the gas-phase dissociative ionization e⁻ + SbFBr2 → SbBr2⁺ + F + 2 e⁻ by r²SCAN-D4//ωB97X-D3(BJ) (remark: not checked against measurements) → thermodynamic threshold energy at 0 K 12.64 eV
reaction CH3CF2(g) + e⁻ → CF2(g) + CH3⁻(g), parent molecule: 1,1-difluoroethyl radical by CCSD(T)//ωB97X-D3(BJ) (remark: not checked against measurements) → thermodynamic threshold energy at 0 K 2.42 eV
gas-phase dissociative ionization e⁻ + SnMe2F → SnMeF + CH3⁺ + 2 e⁻ by PBE0-D3(BJ)//ωB97X-D3(BJ) (remark: not checked against measurements) → thermodynamic threshold energy at 0 K 11.34 eV
gas-phase electron-impact dissociative ionization e + InOF → InF⁺ + O + 2e by CCSD(T)//ωB97X-D3(BJ) (remark: not checked against measurements) → thermodynamic threshold energy at 0 K 12.11 eV
gas-phase dissociative electron attachment e⁻ + Ga(Me-amd) → Ga + Me-amd⁻, Me-amd: N,N'-dimethylacetamidinato by r²SCAN-D4//ωB97X-D3(BJ) (remark: not checked against measurements) → thermodynamic threshold energy at 0 K 1.97 eV
dissociative electron capture by gaseous WSF4 to give WF4 + S⁻ by r²SCAN-D4//ωB97X-D3(BJ) (remark: not checked against measurements) → thermodynamic threshold energy at 0 K 3.20 eV
the gas-phase ion-pair formation e⁻ + toluene → C7H7⁺ (SMILES Cc1[c]cccc1) + H⁻ + e⁻ by r²SCAN-D4//ωB97X-D3(BJ) (remark: not checked against measurements) → thermodynamic threshold energy at 0 K 11.85 eV
gas-phase electron-impact dissociative ionization e + MoO(NH2)2 → Mo(NH2)2⁺ + O + 2e by B2GP-PLYP-D3(BJ)//ωB97X-D3(BJ) (remark: not checked against measurements; a ground state's spin is unsure) → thermodynamic threshold energy at 0 K 13.61 eV